Simulation summary

Q: What does AM05 give for MoPt4Ni4 [I4/mmm]?
A: The density of states within about 0.2 eV of the Fermi energy is 1.274 states/eV per atom.

Task: estimate the LDA (VWN) result for RuBi2 [No. 58].
Answer: density of states within about 0.2 eV of the Fermi energy 0.284 states/eV per atom

Q: What does vdW-DF2 give for LuNb2Al4 [No. 139] (biaxial ε_∥ = +2%, (001) plane)?
A: The density of states within about 0.2 eV of the Fermi energy is 0.540 states/eV per atom, the E_strain is 10.57 meV atom⁻¹ and the average in-plane normal stress (+ tensile, − compressive) is 4.194 GPa.

Task: estimate the HSE06 hybrid DFT result for TiPd2 [No. 139].
Answer: density of states within about 0.2 eV of the Fermi energy 0.425 states/eV per atom and mean Fermi velocity ⟨v_F⟩ 4.902 10⁵ m/s

Q: What does r2SCAN meta-GGA give for Ag2Pd2SbAs [No. 99]?
A: The density of states within about 0.2 eV of the Fermi energy is 0.368 states/eV per atom.

Q: What does r2SCAN meta-GGA give for RbAg3I6 [No. 65] (3 GPa)?
A: The density of states within about 0.2 eV of the Fermi energy is 0.423 states/eV per atom.

Q: What does r2SCAN meta-GGA give for Ta3CP [No. 63] (at the lattice parameters of V3CP)?
A: The density of states within about 0.2 eV of the Fermi energy is 0.372 states/eV per atom.

Q: What does SOGGA11 give for Zr2Ni2Cu [C2/c]?
A: The density of states within about 0.2 eV of the Fermi energy is 0.878 states/eV per atom.

Q: What does DFT-LDA give for MgTa2B6 [No. 191]?
A: The density of states within about 0.2 eV of the Fermi energy is 0.144 states/eV per atom.

Q: What does DFT (PBEsol) give for ZrV2C [No. 63] (biaxial ε_∥ = +1.2%, (010) plane)?
A: The density of states within about 0.2 eV of the Fermi energy is 0.757 states/eV per atom, the E_strain is 4.576 meV atom⁻¹ and the average in-plane normal stress (+ tensile, − compressive) is 4.905 GPa.

Task: estimate the r2SCAN meta-GGA result for FeRhCu [No. 129] (at the lattice parameters of FeRhPd).
Answer: density of states within about 0.2 eV of the Fermi energy 1.016 states/eV per atom, near-E_F spin polarization -20.06 % and largest atomic spin magnetic moment 3.102 Bohr magnetons

Q: What does HSE06 hybrid DFT give for tricobalt nitride [No. 182] (biaxial ε_∥ = -1.6%, (10-10) plane)?
A: The density of states within about 0.2 eV of the Fermi energy is 0.101 states/eV per atom, the near-E_F spin polarization is 21.77 % and the largest atomic spin magnetic moment is 1.473 Bohr magnetons.

Task: estimate the DFT (PBEsol) result for La2Cu2Au3 [No. 12] (1 GPa).
Answer: density of states within about 0.2 eV of the Fermi energy 0.600 states/eV per atom

Task: estimate the DFT (PBEsol) result for Au4Ag2Cd3 [No. 12] (biaxial ε_∥ = -2.4%, (010) plane).
Answer: density of states within about 0.2 eV of the Fermi energy 0.297 states/eV per atom and average in-plane normal stress (+ tensile, − compressive) -3.890 GPa

Q: What does WC give for Ir7Ni [Fm-3m]?
A: The density of states within about 0.2 eV of the Fermi energy is 1.178 states/eV per atom and the near-E_F spin polarization is 3.50 %.

Q: What does DFT (PBEsol) give for W2Nb2CN [No. 156]?
A: The density of states within about 0.2 eV of the Fermi energy is 0.466 states/eV per atom.

Task: estimate the AM05 result for YScAu2Cd2 [P4/mmm] (-1.5% biaxial strain in the (110) plane).
Answer: density of states within about 0.2 eV of the Fermi energy 0.474 states/eV per atom

Task: estimate the DFT (PBEsol) result for MgZr4Co5 [No. 123] (at the lattice parameters of MgTi4Co5) (remark: doubtful).
Answer: density of states within about 0.2 eV of the Fermi energy 0.781 states/eV per atom

Q: What does HSE06 hybrid DFT give for ScPtCuSn [No. 216] (at the lattice parameters of ScPtCuGa)?
A: The density of states within about 0.2 eV of the Fermi energy is 0.191 states/eV per atom and the mean Fermi velocity ⟨v_F⟩ is 5.449 10⁵ m/s.

Q: What does r2SCAN meta-GGA give for CuSnSb2 [No. 122] (biaxially strained by +1.5% in the (001) plane, cell otherwise fixed)?
A: The density of states within about 0.2 eV of the Fermi energy is 0.522 states/eV per atom, the E_strain is 4.242 meV atom⁻¹ and the average in-plane normal stress (+ tensile, − compressive) is 1.573 GPa.

Task: estimate the MS-B86bl result for Ti2Te3 [No. 148].
Answer: density of states within about 0.2 eV of the Fermi energy 0.603 states/eV per atom

Task: estimate the HSE06 hybrid DFT result for L10 TiRh (biaxial ε_∥ = -2%, (001) plane).
Answer: density of states within about 0.2 eV of the Fermi energy 0.713 states/eV per atom and mean Fermi velocity ⟨v_F⟩ 5.876 10⁵ m/s

Task: estimate the r2SCAN+rVV10 result for PbGe3Se6 [No. 6] (+2.25% shear deformation between [100] and [010]).
Answer: density of states within about 0.2 eV of the Fermi energy 0.318 states/eV per atom and shearing stress 0.540 GPa

Task: estimate the vdW-DF-cx result for TaRh3 [No. 139].
Answer: density of states within about 0.2 eV of the Fermi energy 0.724 states/eV per atom